1. tetragonal CuSr$_{2}$PoO$_{6}$ (I4/m): r²SCAN shifted to the HSE06 gap ordinary refractive index at 589 nm 2.77, index of refraction along c at a wavelength of 589 nm 1.20
2. trigonal Na$_{2}$K$_{3}$CsSb$_{2}$ (P3m1): r²SCAN+rVV10 shifted to the HSE06 gap ordinary refractive index at 589 nm 3.61, index of refraction along c at a wavelength of 589 nm 3.28
3. C9H7AgN2 (P2_1, no. 4): r²SCAN+rVV10 shifted to the HSE06 gap refractive index along the b axis at 589 nm 1.72, index of refraction along c at a wavelength of 589 nm 1.95, refractive index along a* (λ = 589 nm) 2.20
4. monoclinic FeSrLiF$_{6}$ (P2$_{1}$/c): r²SCAN+U shifted to the HSE06 gap 589 nm refractive index for polarization 26° off the c-axis 1.49, refractive index along the b axis at 589 nm 1.49, refractive index n at 29° from [100] (λ = 589 nm) 1.50
5. monoclinic Pa$_{2}$ICl$_{8}$ (C2/m): r²SCAN+rVV10 shifted to the HSE06 gap 589 nm refractive index for polarization 38° off the c-axis 1.62, refractive index n at 27° from [100] (λ = 589 nm) 1.94, refractive index along the b axis at 589 nm 1.98
6. monoclinic Au$_{3}$Cs$_{8}$Br$_{4}$ (C2/m): r²SCAN+rVV10 shifted to the HSE06 gap 589 nm refractive index for polarization 18° off the c-axis 1.74, refractive index along the b axis at 589 nm 1.78, refractive index n at 27° from [100] (λ = 589 nm) 1.90
7. Rb3NiO3 (C2/m): r²SCAN+U shifted to the HSE06 gap 589 nm refractive index for polarization 37° off the c-axis 1.76, refractive index along the b axis at 589 nm 1.94, refractive index n at 50° from [100] (λ = 589 nm) 1.95
8. rhombohedral RhEuSr$_{3}$O$_{6}$ (R$\bar{3}$c): r²SCAN shifted to the HSE06 gap ordinary refractive index at 589 nm 2.08, index of refraction along c at a wavelength of 589 nm 2.60